{"compound": "C diffusion along the Σ5 (001) twist grain boundary in fcc Ir", "method": "r²SCAN", "remark": "this method missed its lab check", "activation energy for migration of interstitial C along [310] [eV]": 1.23, "activation energy for migration of interstitial C along [-130] [eV]": 1.23}
{"compound": "C diffusion along the coincidence interface of Rh(111) with N-terminated wurtzite AlN(000-1)", "system": "near-coincidence 4:3 cell, rotated through 30°, AlN layer under -0.1% and -0.1% in-plane strain", "method": "r²SCAN", "remark": "this method missed its lab check; an idealized interface", "activation energy for migration of interstitial C along [-101] [eV]": 1.30, "activation energy for migration of interstitial C along [1-21] [eV]": 1.30}